Calculated properties

crystal & space group & functional & electrons per atom (filled shells, Al 3p) & band centre from the Fermi level (filled shells, Al 3p) [eV] \\
\hline
Ba2Ga5Al3 & P-4m2 & DFT (r2SCAN) & 2.3 & -3.03 \\